crystal & symmetry & case & functional & result & lab value \\
\hline
magnetite (Fe3O4) & Fd-3m & +0.8% biaxial strain in the (001) plane & GGA-PBEsol & calculated density 5.393 g/cm^3; average nearest-neighbor distance ⟨d_NN⟩ 1.908 Å; distance from oxygen to the closest atom in its first coordination shell 1.861 Å; maximum distance from O to its first-shell neighbors 2.042 Å; lattice strain Δd/d_0 of the (001) planes -0.955 % & unstrained Fe3O4 (magnetite, Fd-3m): density = 5.2 g/cm³ (synthetic) \\
MoPt & P-6m2 & - & GGA-PBEsol & V/N 15.0 Å3/atom & - \\
CdZnSeTe & R3m & +2.4% biaxial strain in the (10-10) plane, other dimensions held & Stillinger-Weber (force field) & E(ε) − E(0) 12.52 meV per atom; mean biaxial stress (tension positive) 2.879 GPa & - \\
SnCdSTe & No. 160 & - & GGA-PBE & E_form -0.34 eV atom⁻¹ & - \\